Calculated properties

Q: What does r²SCAN give for Al₆Co₇Mn (No. 148)?
A: The volume is 11.3 Å3/atom.

Task: estimate the r2SCAN+rVV10 result for MnTiTe2 (P21/c).
Answer: volume 25.8 Å3/atom

Q: What does r²SCAN give for PtGeO₃ (No. 15)?
A: The volume is 10.6 Å3/atom.

Q: What does r²SCAN give for In₃La₅ (No. 193)?
A: The volume is 34.6 Å3/atom.

Task: estimate the r²SCAN result for Ti₂HfO₆ (No. 13).
Answer: volume 10.6 Å3/atom

Task: estimate the r2SCAN+rVV10 result for PdGa2O5 (C2/m).
Answer: volume 11.7 Å3/atom

Task: estimate the r2SCAN+U result for RuNi₂Li₃O₆ (No. 5).
Answer: volume 8.9 Å3/atom

Task: estimate the r²SCAN result for Mn4Cu3Sn (R-3m).
Answer: volume 14.4 Å3/atom

Task: estimate the r2SCAN+rVV10 result for MnSb₂Se₅ (No. 11).
Answer: volume 26.4 Å3/atom

Task: estimate the r²SCAN result for Zr₅B₃ (No. 164).
Answer: volume 16.1 Å3/atom

Q: What does r2SCAN+U give for CaAgCoF6 (Pmmm)?
A: The volume is 15.6 Å3/atom.

Task: estimate the r2SCAN+U result for TiAl₂InO₆ (No. 2).
Answer: volume 11.3 Å3/atom